DFT results

At the DFT (r2SCAN) level, an atomically thin sheet of Sb<sub>2</sub>Te<sub>3</sub> (at an in-plane biaxial strain of -0.5%) shows a VBM depth below vacuum of 4.91 eV.
At the DFT (r2SCAN) level, an atomically thin sheet of TiPtSe<sub>2</sub>Te<sub>2</sub> (remark: doubtful) shows a conduction band minimum below the vacuum level of 4.58 eV.